{"compound": "CoAgCu", "space_group": "C2/m", "system": "(100) surface, 11.9 Å film", "method": "DFT-r2SCAN", "vacuum work function [eV]": 4.1}
{"compound": "La3In2", "system": "(010) film, about 7 Å thick", "method": "DFT-PBEsol", "vacuum work function [eV]": 4.0}
{"compound": "ZrIrPdAl intermetallic", "space_group": "#216", "system": "(110) slab, thickness t = 9.0 Å", "method": "DFT (LDA)", "vacuum work function [eV]": 4.4}
{"compound": "RhPtPd2Ga2 intermetallic", "space_group": "#26", "system": "(110) slab, thickness t = 10.8 Å", "method": "r²SCAN+SOC", "vacuum work function [eV]": 4.8}
{"compound": "iridium indium oxide (Ir2InO6)", "space_group": "#162", "system": "(11-20) slab, thickness t = 10.2 Å", "method": "DFT-r2SCAN", "vacuum work function [eV]": 5.8}
{"compound": "copper cobalt sulfide (CuCoS2)", "system": "thin film exposing the (11-20) face, thickness ≈ 12 Å, indices referred to the ordered cell, Zn substituted for the outermost Co", "method": "HSEsol", "remark": "doubtful: this k-mesh is coarse for a metal", "vacuum work function [eV]": 5.9}
{"compound": "NaCl-type SeY (001)", "system": "thickness t = 11.4 Å", "method": "DFT (LDA)", "vacuum work function [eV]": 3.3}
{"compound": "PtIn5", "space_group": "I4/mcm", "system": "(110) surface, 7.0 Å film", "method": "DFT-PBEsol", "vacuum work function [eV]": 4.1}